First-principles data

Calculations on AlIrU in P6̄2m, #189 with r2SCAN meta-GGA yield a bulk modulus of 143 GPa. With r2SCAN+rVV10, we obtain for Cu₂GeTeS₂ in Imm2, #44 a bulk modulus of 75 GPa. Calculations on Bi₄Ag₄Ba₃ in Immm, #71 with r2SCAN+rVV10 yield a bulk modulus of 48 GPa. Calculations on AlSr₂O₃F in P4/nmm, #129 with r2SCAN meta-GGA yield a bulk modulus of 118 GPa. With r2SCAN meta-GGA, we obtain for In₃Rh₄Nb in I4/mmm, #139 a bulk modulus of 183 GPa. Calculations on Ruddlesden-Popper Sr2HfO4 in I4/mmm with r2SCAN meta-GGA yield a bulk modulus of 133 GPa. With r2SCAN meta-GGA, we obtain for Rh₁₅Mn₁₆MoSi₁₆ in Cm, #8 a bulk modulus of 151 GPa. With r2SCAN meta-GGA, we obtain for Pb₂Sc₄C in I4/mmm, #139 a bulk modulus of 80 GPa. Calculations on MgTa2N3 in P63/mcm with r2SCAN meta-GGA yield a bulk modulus of 295 GPa. Calculations on AlCo₆Ge in Fm3̄m, #225 with r2SCAN meta-GGA yield a bulk modulus of 166 GPa. Calculations on Mg3Rh3Sn in R-3m with r2SCAN meta-GGA yield a bulk modulus of 120 GPa. With DFT-LDA, we obtain for SrAu2 in Imma a bulk modulus of 79 GPa. With r2SCAN meta-GGA, we obtain for Co₁₆GeSi₁₅ in Fm3̄m, #225 a bulk modulus of 219 GPa. Calculations on Au₃Ca₅ in I4/mcm, #140 with r2SCAN meta-GGA yield a bulk modulus of 42 GPa. With r2SCAN meta-GGA, we obtain for In₃CsO₅ in Pnma, #62 a bulk modulus of 88 GPa. Calculations on GaFeU in Amm2, #38 with r2SCAN meta-GGA yield a bulk modulus of 89 GPa. Calculations on HfZrTi2As2 in I4mm with r2SCAN meta-GGA yield a bulk modulus of 148 GPa. With r2SCAN meta-GGA, we obtain for BeZr₂Si in P2₁/m, #11 a bulk modulus of 134 GPa. With r2SCAN meta-GGA, we obtain for Cu₃La₄Sb₈ in I4̄2m, #121 a bulk modulus of 67 GPa. Calculations on L12 Al₃Lu with r2SCAN meta-GGA yield a bulk modulus of 88 GPa. With r2SCAN meta-GGA, we obtain for NbZrC₂ in R3̄m, #166 a bulk modulus of 271 GPa. Calculations on K₃As₂Te₄ in P2₁/c, #14 with r2SCAN meta-GGA yield a bulk modulus of 10 GPa. Calculations on Ba8Sr7TcO2(O2)15 in P1 with r2SCAN meta-GGA yield a bulk modulus of 68 GPa. Calculations on Bi₁₆WMg₇Ca₁₆ in P1, #1 with r2SCAN+rVV10 yield a bulk modulus of 34 GPa.